{"compound": "MoCo3Si4", "space_group": "R3", "system": "neutral molybdenum-on-silicon antisite (MoSi) (next to 6 Co, 1 Mo and 6 Si), 32-atom supercell, elemental reference states", "method": "SG4", "remark": "doubtful: it includes the strain energy of another functional's geometry", "defect formation enthalpy ΔH_f [eV]": 2.08}
{"compound": "B2 RhGa", "system": "neutral rhodium-on-gallium antisite (RhGa), Rh-rich environment, 32 atoms per supercell", "method": "OFR2", "remark": "doubtful: it includes the strain energy of another functional's geometry", "defect formation enthalpy ΔH_f [eV]": 0.20}